Computed values

With LDA, we obtain for the (100) surface of InGaNSb (Pmn21) (5.7 Å film) (remark: doubtful: it includes the strain energy of another functional's geometry) a surface energy per unit area of 0.63 J/m².